Simulation summary

Formula & Space group & Method & Result \\
\hline
hexagonal Ca$_{2}$Pt$_{6}$Ge$_{3}$ & #189 & r²SCAN & unscreened plasma energy of the conduction electrons 3.39 eV; lowest of the three principal unscreened plasma energies 3.05 eV; energy of the lowest plasmon mode 12.91 eV; −ε$_{1}$/ε$_{2}$ at 633 nm 0.00; α$_{s}$ (opaque sample) 44 %; luminous transmittance of a 10 nm thick film 27 % \\
trigonal TiVC & #156 & r²SCAN & mean atoms-in-molecules (AIM) charge on Ti 1.28 e; mean atoms-in-molecules (AIM) charge on V 0.62 e; mean atoms-in-molecules (AIM) charge on C -1.90 e \\
tetragonal Ti$_{2}$CuGa & #123 & r²SCAN & mean atoms-in-molecules (AIM) charge on Ti 1.07 e; mean atoms-in-molecules (AIM) charge on Cu -1.09 e; mean atoms-in-molecules (AIM) charge on Ga -1.06 e \\
orthorhombic TiRh$_{8}$Sn$_{2}$ & #71 & r²SCAN & occupation n_3d per Ti atom 2.7; Ti 3d-band center vs. E$_{F}$ (occupied states) -2.50 eV; occupation n_4d per Rh atom 8.3; Rh 4d-band center vs. E$_{F}$ (occupied states) -2.62 eV; occupation n_5s per Sn atom 1.4; Sn 5s-band center vs. E$_{F}$ (occupied states) -7.96 eV \\
cubic Sr$_{3}$Fe$_{2}$Ge$_{3}$O$_{12}$ & #230 & r²SCAN+U & mean atoms-in-molecules (AIM) charge on Sr 1.63 e; mean atoms-in-molecules (AIM) charge on Fe 1.99 e; mean atoms-in-molecules (AIM) charge on Ge 2.42 e; mean atoms-in-molecules (AIM) charge on O -1.34 e \\
rhombohedral Cs$_{2}$Li$_{2}$PuO$_{6}$ & #166 & r²SCAN & V$_{zz}$ at the Cs nucleus 3.00 ×10²¹ V/m²; quadrupole asymmetry parameter for cesium 0.00; magnitude of C$_{Q}$(Cs) 0.249 MHz; highest zero-field quadrupole resonance frequency of the Cs nuclei 0.053 MHz; V$_{zz}$ at the Li nucleus 0.42 ×10²¹ V/m²; quadrupole asymmetry parameter for lithium 0.00 \\
triclinic pyridine iodine monochloride & #2 & r²SCAN+rVV10 & mean atoms-in-molecules (AIM) charge on C 0.24 e; mean atoms-in-molecules (AIM) charge on H 0.22 e; mean atoms-in-molecules (AIM) charge on N -1.37 e; mean atoms-in-molecules (AIM) charge on I -0.70 e; mean atoms-in-molecules (AIM) charge on Cl -0.18 e \\
orthorhombic La$_{5}$Pt$_{2}$Al$_{3}$ & #63 & r²SCAN & partial DOS of La 5d states at E$_{F}$ per eV and La atom 0.97; partial DOS of La 4f states at E$_{F}$ per eV and La atom 0.099; partial DOS of Pt 5d states at E$_{F}$ per eV and Pt atom 0.23; partial DOS of Al 3p states at E$_{F}$ per eV and Al atom 0.49 \\
hexagonal ScCu$_{2}$Ga & #194 & r²SCAN & magnitude of C$_{Q}$(Cu) 4.54 MHz; highest zero-field quadrupole resonance frequency of the Cu nuclei 2.27 MHz; V$_{zz}$ at the Ga nucleus 11.0 ×10²¹ V/m²; quadrupole asymmetry parameter for gallium 0.00; magnitude of C$_{Q}$(Ga) 45.6 MHz; highest zero-field quadrupole resonance frequency of the Ga nuclei 22.8 MHz \\
orthorhombic Sc$_{6}$PdAu$_{5}$ & #65 & r²SCAN & hyperbolic spectral bandwidth Δ(ħω) 0.00 eV; mean imaginary part of the interband dielectric function from 800 to 2500 nm 18 \\
monoclinic K$_{3}$Tl$_{3}$CrBr$_{8}$ & #12 & r²SCAN+U+rVV10 & convex hull distance ΔE$_{hull}$ 48 meV atom⁻¹; mass density 4.32 g/cm³; heat of formation with spin-orbit effects included -1.287 eV per atom \\
ThGeS & I4/mmm & r²SCAN & imaginary part of the interband dielectric function at 0.5 eV 23; imaginary part of the interband dielectric function at 0.75 eV 5.8; imaginary part of the interband dielectric function at 1 eV 3.5; imaginary part of the interband dielectric function at 1.25 eV 7.7; imaginary part of the interband dielectric function at 1.5 eV 8.5; imaginary part of the interband dielectric function at 2 eV 8.4 \\